B3LYP-D4/C-PCM gives the first intermediate in the aqueous cleavage of the Ge-O bond of GeH(SiH3)2-OH (a cluster model of SiGe) by HF2⁻ (3 further explicit waters, etchant at 1 mol/L, associative path; at this point: adduct) a Ge–O(leaving group) distance of 1.968 Å, a d(Ge–F) of the new bond of 2.290 Å and a ∠(new bond, bond to LG) of 178 deg.